We ran mBEEF on YAgSe₂ (11-20) [P-3m1] (slab thickness = 12.1 Å) (remark: doubtful: it includes the strain energy of another functional's geometry) and found that its surface energy per unit area is 0.48 J/m².